Task: estimate the r²SCAN result for Sc4MgIr5 (P4/mmm).
Answer: average QTAIM charge of Sc 1.63 e, average QTAIM charge of Mg 1.62 e and average QTAIM charge of Ir -1.62 e

Q: What does r²SCAN give for Cs2HAsO4·2H2O (P21/c, monoclinic)?
A: The average QTAIM charge of Cs is 0.91 e, the average QTAIM charge of H is 0.62 e, the average QTAIM charge of As is 2.78 e and the average QTAIM charge of O is -1.28 e.

Task: estimate the r2SCAN+U result for Cs3Li2CeBr8 (P-3m1, trigonal).
Answer: average QTAIM charge of Cs 0.88 e, average QTAIM charge of Li 0.90 e, average QTAIM charge of Ce 1.97 e and average QTAIM charge of Br -0.80 e

Task: estimate the r2SCAN+rVV10 result for C12H12Cl2N2Pt (C2/c).
Answer: average QTAIM charge of N -1.25 e, average QTAIM charge of H 0.08 e, average QTAIM charge of Pt 0.73 e, average QTAIM charge of C 0.16 e and average QTAIM charge of Cl -0.54 e

Task: estimate the r²SCAN result for YSc3Rh4 (R-3m, rhombohedral).
Answer: average QTAIM charge of Y 1.60 e, average QTAIM charge of Sc 1.57 e and average QTAIM charge of Rh -1.58 e

Task: estimate the r²SCAN result for Ca2IrZn7 (P-4m2).
Answer: average QTAIM charge of Ca 1.40 e, average QTAIM charge of Ir -1.15 e and average QTAIM charge of Zn -0.24 e

Task: estimate the r2SCAN+rVV10 result for SrSn2Se4 (Pnma, orthorhombic).
Answer: average QTAIM charge of Sr 1.54 e, average QTAIM charge of Sn 1.15 e and average QTAIM charge of Se -0.96 e

Task: estimate the r2SCAN+rVV10 result for C8H7NO4 (P21/c, monoclinic).
Answer: average QTAIM charge of C 0.29 e, average QTAIM charge of H 0.10 e, average QTAIM charge of O -0.85 e and average QTAIM charge of N 0.36 e

Q: What does r²SCAN give for La5CuTi2O7S5 (Pnma, orthorhombic)?
A: The average QTAIM charge of La is 2.06 e, the average QTAIM charge of Cu is 0.47 e, the average QTAIM charge of Ti is 2.23 e, the average QTAIM charge of O is -1.29 e and the average QTAIM charge of S is -1.23 e.

Task: estimate the r²SCAN result for Ca2Pd2Ga (Immm).
Answer: average QTAIM charge of Ca 1.36 e, average QTAIM charge of Pd -1.24 e and average QTAIM charge of Ga -0.24 e

Task: estimate the r²SCAN result for KCu3S2 (C2/m, monoclinic).
Answer: average QTAIM charge of K 0.81 e, average QTAIM charge of Cu 0.38 e and average QTAIM charge of S -0.97 e

Task: estimate the r²SCAN result for Ba2MnNbS6 (R-3m, rhombohedral).
Answer: average QTAIM charge of Ba 1.56 e, average QTAIM charge of Mn 1.32 e, average QTAIM charge of Nb 2.04 e and average QTAIM charge of S -1.08 e

Task: estimate the r²SCAN result for Ti4MnRh (P4/mmm).
Answer: average QTAIM charge of Ti 0.74 e, average QTAIM charge of Mn -1.30 e and average QTAIM charge of Rh -1.66 e

Q: What does r2SCAN+rVV10 give for Zr3TeBr7 (P3m1, trigonal)?
A: The average QTAIM charge of Zr is 1.80 e, the average QTAIM charge of Te is -0.88 e and the average QTAIM charge of Br is -0.65 e.

Q: What does r²SCAN give for Rb2SnTe3O12 (R-3m)?
A: The average QTAIM charge of Rb is 0.92 e, the average QTAIM charge of Sn is 2.67 e, the average QTAIM charge of Te is 3.52 e and the average QTAIM charge of O is -1.25 e.

Task: estimate the r2SCAN+U result for ZnNiCoF6 (P-31c, trigonal).
Answer: average QTAIM charge of Zn 1.52 e, average QTAIM charge of Ni 1.53 e, average QTAIM charge of Co 1.55 e and average QTAIM charge of F -0.76 e

Task: estimate the r²SCAN result for Ti3PN (Cmcm, orthorhombic).
Answer: average QTAIM charge of Ti 1.29 e, average QTAIM charge of P -1.98 e and average QTAIM charge of N -1.89 e

Q: What does r²SCAN give for Pd2Cu3Ag (P4/mmm, tetragonal)?
A: The average QTAIM charge of Pd is -0.28 e, the average QTAIM charge of Cu is 0.21 e and the average QTAIM charge of Ag is -0.06 e.

Task: estimate the r²SCAN result for HoNiGa4 (Cmcm).
Answer: average QTAIM charge of Ho 1.53 e, average QTAIM charge of Ni -0.76 e and average QTAIM charge of Ga -0.19 e

Task: estimate the r²SCAN result for La2Zn3AlGe4 (P-4m2, tetragonal).
Answer: average QTAIM charge of La 1.52 e, average QTAIM charge of Zn 0.04 e, average QTAIM charge of Al 1.19 e and average QTAIM charge of Ge -1.09 e

Task: estimate the r²SCAN result for CaLa2Ni6Pt3 (R-3m, rhombohedral).
Answer: average QTAIM charge of Ca 1.39 e, average QTAIM charge of La 1.32 e, average QTAIM charge of Ni -0.21 e and average QTAIM charge of Pt -0.92 e

Q: What does r2SCAN+rVV10 give for S5I2O18 (C2/c, monoclinic)?
A: The average QTAIM charge of S is 3.93 e, the average QTAIM charge of I is 1.77 e and the average QTAIM charge of O is -1.29 e.

Q: What does r2SCAN+U give for CaCr4O8 (R-3m)?
A: The average QTAIM charge of Ca is 1.66 e, the average QTAIM charge of Cr is 1.94 e and the average QTAIM charge of O is -1.18 e.

Task: estimate the r2SCAN+rVV10 result for K7Pt4(CN)16·6H2O (P-1, triclinic).
Answer: average QTAIM charge of K 0.89 e, average QTAIM charge of Pt 0.69 e, average QTAIM charge of C 0.88 e, average QTAIM charge of O -1.23 e, average QTAIM charge of N -1.44 e and average QTAIM charge of H 0.61 e

Q: What does r²SCAN give for RuIr5B4 (C2/m, monoclinic)?
A: The average QTAIM charge of Ru is 0.20 e, the average QTAIM charge of Ir is -0.25 e and the average QTAIM charge of B is 0.26 e.

Q: What does r2SCAN+U give for FeAu3O6 (C2/m, monoclinic)?
A: The average QTAIM charge of Fe is 1.98 e, the average QTAIM charge of Au is 1.22 e and the average QTAIM charge of O is -0.94 e.

Q: What does r²SCAN give for Ti2Ni9Pt (P4/mmm, tetragonal)?
A: The average QTAIM charge of Ti is 1.45 e, the average QTAIM charge of Ni is -0.25 e and the average QTAIM charge of Pt is -0.67 e.

Q: What does r²SCAN give for NaLa(CO3)2 (Pmc21)?
A: The average QTAIM charge of Na is 0.90 e, the average QTAIM charge of La is 2.29 e, the average QTAIM charge of C is 2.36 e and the average QTAIM charge of O is -1.32 e.

Q: What does r2SCAN+rVV10 give for IrNb9S20 (P-1, triclinic)?
A: The average QTAIM charge of Ir is 0.51 e, the average QTAIM charge of Nb is 1.82 e and the average QTAIM charge of S is -0.85 e.

Q: What does r²SCAN give for Mg5AgAu2In2 (P4/mbm, tetragonal)?
A: The average QTAIM charge of Mg is 1.51 e, the average QTAIM charge of Ag is -2.29 e, the average QTAIM charge of Au is -2.14 e and the average QTAIM charge of In is -0.49 e.

Task: estimate the r²SCAN result for Ra2ZnTeO6 (Fm-3m, cubic).
Answer: average QTAIM charge of Ra 1.63 e, average QTAIM charge of Zn 1.42 e, average QTAIM charge of Te 3.31 e and average QTAIM charge of O -1.33 e

Q: What does r²SCAN give for DyFe2Si2 (I4/mmm)?
A: The average QTAIM charge of Dy is 1.57 e, the average QTAIM charge of Fe is 0.05 e and the average QTAIM charge of Si is -0.83 e.